Simulation summary

1. Li4InVO6 [Cm]: PBEsol (remark: without LO-TO splitting) highest Γ-point phonon frequency 846 1/cm
2. 6R-CaGe2 [R-3m]: PBEsol bulk modulus B$_{0}$ 54 GPa